First-principles data

crystal & space group & system & functional & D(E) averaged from about 0.2 eV below to about 0.2 eV above E$_F$ [states/eV per atom] \\
\hline
Ru$_2$GeSi & P4/mmm & -1% biaxial strain in the (110) plane & revTPSS & 0.158 \\